{"compound": "MoCoSi", "space_group": "Amm2", "method": "WC", "density of states within about 0.4 eV of the Fermi level [states/eV per atom]": 0.677}
{"compound": "Nb2TiWO8", "space_group": "Cm", "method": "DFT (r2SCAN)", "density of states within about 0.4 eV of the Fermi level [states/eV per atom]": 0.357}